Simulation summary

compound & system & method & remark & result \\
\hline
O vacancy with added N near the amorphous Al$_{2}$O$_{3}$/amorphous InGaZnO$_{4}$ interface & d$_{int}$ = 0.7 Å (in a-InGaZnO$_{4}$, from interface #2) & TASK & one site in one model; the glass itself may hold the carrier; includes a wider rearrangement of the stack; an unsure charge correction; the same calculation in HSE06 missed its lab check & E$_{t}$ − E$_{v}$ (+3/+1), a-InGaZnO$_{4}$ 0.20 eV \\
O-vacancy complex with 2 N in place of 2 neighboring O, near the interface between amorphous SiO$_{2}$ and the amorphous InGaZnO$_{4}$ beneath it & d$_{int}$ = 1.2 Å (in a-InGaZnO$_{4}$, from interface #2) & TASK & one site in one model; a metastable level in HSE06; the glass itself may hold the carrier; the same calculation in HSE06 missed its lab check & E$_{t}$ − E$_{v}$ (-1/-2), a-InGaZnO$_{4}$ 1.54 eV \\